{"compound": "Bi1 O6 Sb1 Sr1", "space_group": "P312", "method": "LAK", "E_form [eV/atom]": -1.86}
{"compound": "Ag7Si (silver silicide)", "space_group": "Fm-3m", "method": "TM", "E_form [eV/atom]": 0.06}
{"compound": "TiCuB (titanium copper boride)", "space_group": "P-3m1", "method": "MACE-MPA-0 (machine-learned potential)", "E_form [eV/atom]": -0.46}
{"compound": "Sc2In2AlN5", "space_group": "R-3m", "method": "SOGGA", "E_form [eV/atom]": -0.97}
{"compound": "La2Ti2O7 (lanthanum titanium oxide)", "space_group": "C2/m", "method": "AM05", "E_form [eV/atom]": -3.36}
{"compound": "intermetallic CaLaNi", "space_group": "I4mm", "method": "WC", "remark": "doubtful: it includes the strain energy of another functional's geometry", "E_form [eV/atom]": -0.09}
{"compound": "Hf5Pd3", "space_group": "P4/mmm", "method": "HSE06", "E_form [eV/atom]": -0.60}
{"compound": "ZrTa2MoSi2 (zirconium tantalum molybdenum silicide)", "space_group": "Cm", "method": "GGA-PBEsol", "E_form [eV/atom]": -0.57}